[r²SCAN] cubic In₇Pd₃ (Im-3m): electron-phonon resistivity at 300 K = 13.0 μΩ·cm